Calculated properties

Compound  Space group  Functional  Remark  Energy of mixing from GaPOS3 and GaPOSe3 in the P1 structure [meV/atom]
GaPOSe2S  P1  r2SCAN+D3(BJ)  doubtful: it includes the strain energy of another functional's geometry  -1.319